Simulation summary

DFT-r2SCAN predicts that rhombohedral InScO₃ in R3c has an elastic constant C33 of 242.0 GPa, an elastic constant C44 of 77.22 GPa, a Poisson's ratio (Hill average) of 0.316, a longitudinal speed of sound in a polycrystal of 7.099 km/s, a transverse speed of sound in a polycrystal of 3.679 km/s and an elastic Debye temperature of 530.9 K.
DFT-PBEsol predicts that tetragonal ZrNbGa₂Sb₂ in P4mm has an elastic constant C33 of 172.0 GPa, an elastic constant C44 of 72.06 GPa, a Poisson's ratio (Hill average) of 0.267, a longitudinal speed of sound in a polycrystal of 4.964 km/s, a transverse speed of sound in a polycrystal of 2.800 km/s and an elastic Debye temperature of 342.2 K.
DFT-PBEsol gives hcp calcium metal an elastic constant C33 of 40.94 GPa, an elastic constant C44 of 8.23 GPa, a highest zone-centre vibration of the computed cell of 159.8 cm⁻¹, a longitudinal speed of sound in a polycrystal of 4.296 km/s, a transverse speed of sound in a polycrystal of 2.353 km/s and an elastic Debye temperature of 226.9 K. In the lab, Ca (Fm-3m) shows a longitudinal speed of sound of 4.39 km/s. In the lab, Ca (fcc (A1), Fm-3m) shows a transverse speed of sound of 2210 m/s (348 K). In the lab, Ca (fcc, Fm-3m) shows a Debye temperature of 230 K.
DFT-HSE06 predicts that Ca2RhPt3 in R-3m has an elastic constant C33 of 253.3 GPa, an elastic constant C44 of 64.73 GPa, a Poisson's ratio (Hill average) of 0.287, a longitudinal speed of sound in a polycrystal of 4.538 km/s, a transverse speed of sound in a polycrystal of 2.481 km/s and an elastic Debye temperature of 312.4 K.
DFT-PBEsol gives tetragonal NbRh₃In₂ in P4/mmm an elastic constant C33 of 257.0 GPa, an elastic constant C44 of 100.4 GPa, a Poisson's ratio (Hill average) of 0.323, a longitudinal speed of sound in a polycrystal of 5.174 km/s, a transverse speed of sound in a polycrystal of 2.644 km/s and an elastic Debye temperature of 350.4 K.
DFT-HSE06 gives BaPt3Cu2 in P6/mmm an elastic constant C33 of 229.6 GPa, an elastic constant C44 of 54.86 GPa, a Poisson's ratio (Hill average) of 0.294, a longitudinal speed of sound in a polycrystal of 4.038 km/s, a transverse speed of sound in a polycrystal of 2.180 km/s and an elastic Debye temperature of 275.7 K.
DFT-HSE06 gives trigonal Cd₂HgS₂Te in P3m1 an elastic constant C33 of 86.76 GPa, an elastic constant C44 of 14.00 GPa, a Poisson's ratio (Hill average) of 0.349, a longitudinal speed of sound in a polycrystal of 3.489 km/s, a transverse speed of sound in a polycrystal of 1.679 km/s and an elastic Debye temperature of 183.6 K.
DFT (LDA) predicts that tetragonal ordered IrIn₀.₅Ga₀.₅ in P4/mmm has an elastic constant C33 of 298.8 GPa, an elastic constant C44 of 81.78 GPa, a Poisson's ratio (Hill average) of 0.339, a longitudinal speed of sound in a polycrystal of 4.602 km/s, a transverse speed of sound in a polycrystal of 2.274 km/s and an elastic Debye temperature of 308.4 K.
DFT-PBEsol predicts that trigonal Rh₂CuAl₃ in P3m1 has an elastic constant C33 of 325.6 GPa, an elastic constant C44 of 66.72 GPa, a Drude plasma energy (mean over directions) of 4.424 eV, a Drude plasma energy (in the basal plane) of 5.083 eV, a Drude plasma energy (along c) of 2.657 eV and a resistivity times mean free path, ρλ (mean over directions) of 11.88 10⁻¹⁶ Ω m².
DFT-PBEsol gives tetragonal Nb₃IrPt₂ in P4/mmm an elastic constant C33 of 468.4 GPa, an elastic constant C44 of 160.1 GPa, a Poisson's ratio (Hill average) of 0.291, a longitudinal speed of sound in a polycrystal of 5.360 km/s, a transverse speed of sound in a polycrystal of 2.911 km/s and an elastic Debye temperature of 385.8 K.
rVV10 predicts that trigonal NbWSe₂Te₂ in P3m1 has an elastic constant C33 of 53.76 GPa, an elastic constant C44 of 7.62 GPa and a Poisson's ratio (Hill average) of 0.287.
DFT-PBEsol gives hexagonal Hf₄AsC₂S in P6̄m2 an elastic constant C33 of 336.7 GPa, an elastic constant C44 of 162.7 GPa, a Poisson's ratio (Hill average) of 0.228, a longitudinal speed of sound in a polycrystal of 5.458 km/s, a transverse speed of sound in a polycrystal of 3.240 km/s and an elastic Debye temperature of 433.6 K.